Calculated properties

formula & space group & case & functional & remark & result \\
\hline
TiZnN2 & Cc, No. 9 & (001) surface plane & r2SCAN+rVV10 & may be polar & surface energy γ 2.0 J/m² \\
KSbF5 & P1, No. 1 & - & HSE06 & - & theoretical minimum vertical gap between the valence and conduction bands 4.80 eV; theoretical electronic band gap Eg with SOC included 4.74 eV \\
Zn2InCl5 & Fd-3m & - & r2SCAN+rVV10 & - & volume 27 Å³ per atom \\
NiBi2O4 & P4/ncc, No. 130 & - & r2SCAN & - & bulk elastic modulus 72 GPa \\
ZnMgCuTe3 & C2/m, No. 12 & (001) surface plane & r2SCAN+rVV10 & - & surface energy γ 0.2 J/m² \\
Al2La10N5 & P4/mmm, No. 123 & - & PBEsol & - & D_calc 6.30 g/cm³; ΔE vs. competing phases 32 meV atom⁻¹; total density of states (TDOS) at EF 0.57 per eV per atom \\
La2BaO4 & Fd-3m, No. 227 & - & r2SCAN+rVV10 & - & theoretical E_gap 3.9 eV \\
TlIn3O8H5F & Pmn2_1, No. 31 & (010) surface plane & r2SCAN+rVV10 & - & semilocal ionization energy 8.17 eV; electron affinity (semilocal DFT) 6.76 eV \\
Bi3B5O12 & Pnma, No. 62 & - & HSE06+D3 & - & net magnetization 0.0 μB per atom \\
CsMo3Se3 & P63/m & (10-10) surface & r2SCAN+rVV10 & - & surface energy γ 0.3 J/m² \\
SnGe6Si & I-4 & - & HSE06 & - & theoretical E_gap 0.7 eV \\
Ga3RbTe4 & P2/m, No. 10 & - & r2SCAN+rVV10 & - & D_calc 4.97 g/cm³; ΔE vs. competing phases 34 meV atom⁻¹; E_coh 3.09 eV atom⁻¹ \\
AlNi2Se4 & P-3m1, No. 164 & - & r2SCAN+rVV10 & - & theoretical E_gap 0.0 eV \\
GaCo3Sc2 & P-3m1, No. 164 & (10-12) surface plane & RPBE & on (10−12) & DFT-RPBE N2 dissociation barrier starting from the gas-phase molecule 0.00 eV \\
GaScZnO4 & P2/m, No. 10 & - & HSE06 & - & theoretical E_gap 4.3 eV \\
Cu4LaBa3OSe4F3 & P-1, No. 2 & - & r2SCAN & - & D_calc 6.22 g/cm³; ΔE vs. competing phases 47 meV atom⁻¹; E_coh 4.77 eV atom⁻¹ \\